Computed values

When AuInSeTe [R3m, rhombohedral] is calculated with BLYP, the calculated band gap is 0.0 eV.
We ran PBE0@PBE on lanthanum yttrium oxide (LaYO<sub>3</sub>) [P3m1, trigonal] and found that its calculated band gap is 6.5 eV.
We ran DFT-LDA on ordered Hf<sub>0.75</sub>Zr<sub>0.25</sub>Se<sub>1.25</sub>Te<sub>0.75</sub> [Pm, monoclinic] (-4.5% biaxial strain in the (001) plane, other dimensions held) and found that its calculated band gap is 0.0 eV.
We ran revTPSS on PbSi<sub>5</sub>C<sub>3</sub>Ge<sub>3</sub> [P3m1, trigonal] and found that its calculated band gap is 0.0 eV.
When gallium(III) selenide (Ga<sub>2</sub>Se<sub>3</sub>) [P6<sub>1</sub>22, hexagonal] (at 6 GPa) is calculated with RPBE, the calculated band gap is 1.2 eV. Measurements on Ga2Se3 (phase not stated) at ambient pressure find a band gap of 1.98 eV.
We ran DFT-LDA on zirconium tetraiodide (ZrI<sub>4</sub>) [P2/c, monoclinic] (-2.4% uniaxial strain along [100]) and found that its calculated band gap is 1.6 eV.
When TaRuIrCo [Pmmm, orthorhombic] (-1.5% biaxial strain in the (100) plane, other dimensions held) is calculated with GGA-PBEsol, the calculated band gap is 0.0 eV.
We ran DFT-LDA on MnCoPd<sub>3</sub>Pt<sub>3</sub> [Pmm2, orthorhombic] and found that its calculated band gap is 0.0 eV.
When GaAlAs2 [Cm] (P3m1 order) is calculated with GGA-PBE, the calculated band gap is 0.6 eV.
When TaSbO5 [I4mm] is calculated with GGA-PBE, the calculated band gap is 1.3 eV.
We ran GGA-PBE on Ru<sub>7</sub>Ni<sub>3</sub> [Amm2, orthorhombic] (-0.8% biaxial strain in the (100) plane) and found that its calculated band gap is 0.0 eV.
When Nb<sub>4</sub>Ni<sub>3</sub>P<sub>8</sub> [P-4m2, tetragonal] is calculated with GGA-PBE, the calculated band gap is 0.0 eV.